We ran r2SCAN+rVV10 on the reaction O-SiH2I* + H → O-SiHI* + H2 (hydrogen abstraction by a radical; following O-H* + SiH2I2 → O-SiH2I* + HI; the grafted Si is bonded to one O of the surface) on hydroxylated α-cristobalite SiO<sub>2</sub>(101) (single silanols, 4.9 OH/nm²) (1.63 nm² supercell) and found that its highest occupied level of the slab (before the step, relative to vacuum) is -7.12 eV, its lowest unoccupied level of the slab (before the step, relative to vacuum) is -1.46 eV, its highest occupied level of the slab (after the step, with any gaseous product gone, relative to vacuum) is -5.69 eV and its lowest unoccupied level of the slab (after the step, with any gaseous product gone, relative to vacuum) is -3.44 eV.